DFT results

According to MACE-MPA-0 (machine-learned potential), Cu1 Lu1 O2 (No. 194) has an average volume per atom of 14.7 Å^3/atom. At the r2SCAN level, MnPt7 (I4/mmm) (+0.5% uniaxial strain along [110]) shows an average volume per atom of 15.2 Å^3/atom.